Formula	Symmetry	System	Method	Largest local magnetic moment (spin contribution) [μB]
2H-WS2	-	lithium substitutional on tungsten, 1 out of 8	SCAN0	0.106
rhombohedral VGaMn3Se8	R3m	-	HSE	4.096